{"formula": "Sr2Sb", "sg": "I4/mmm", "xc": "GGA-PBEsol", "theoretical band gap E_g [eV]": 0.00}
{"formula": "CaMg2Pd", "sg": "Cmcm", "xc": "r²SCAN", "theoretical band gap E_g [eV]": 0.00}
{"formula": "ScTiN", "sg": "P3m1", "xc": "r²SCAN", "theoretical band gap E_g [eV]": 0.00}
{"formula": "AgAuI₂", "sg": "C2, #5", "xc": "HSE", "theoretical band gap E_g [eV]": 2.74}
{"formula": "spinel MgIn₂Se₄", "xc": "HSE", "theoretical band gap E_g [eV]": 1.75}
{"formula": "defect chalcopyrite Hg₂SnSe₄", "sg": "I-4, #82", "xc": "HSE", "theoretical band gap E_g [eV]": 1.09}
{"formula": "cubic perovskite CsCaBr₃", "sg": "Pm-3m, #221", "xc": "HSE", "theoretical band gap E_g [eV]": 5.72}
{"formula": "ZrRu₃C", "sg": "Pm-3m, #221", "xc": "r²SCAN", "theoretical band gap E_g [eV]": 0.00}
{"formula": "Rb₂NaBiCl₆", "sg": "Fm-3m, #225", "xc": "HSE", "theoretical band gap E_g [eV]": 4.71}
{"formula": "Ca2Si", "sg": "P-3m1", "xc": "HSE06+D3", "theoretical band gap E_g [eV]": 0.00, "expt.": "Ca2Si (Pnma): band gap 0.9 eV (298 K)"}
{"formula": "Li₃YBi₂S₆", "sg": "P-3m1, #164", "xc": "G0W0 with spin-orbit coupling", "theoretical band gap E_g [eV]": 1.66}
{"formula": "TeICl", "sg": "P21/m", "xc": "r2SCAN+D4", "theoretical band gap E_g [eV]": 0.89}